Calculated properties

With DFT-r2SCAN, we obtain for a Si vacancy adjacent to As at the Si position in 4H-SiC (hexagonal and quasi-cubic Si sites, net spin 3 μB at charge 0 and 2 μB at charge -1, metastable configuration at charge -1) (remark: the same atoms are lower as another defect; the spin is unsure; this method missed its lab check) a (−/0) level relative to the valence band maximum of 1.52 eV and a (−/0) level's depth below the conduction band minimum of 1.08 eV.